LDA gives Mn3Co3AsSbP (space group P-6) a N(E) within ~0.4 eV of EF of 0.818 states/eV per atom, a DOS spin polarization near EF of -39.77 % and a maximum local spin moment of 2.781 μB.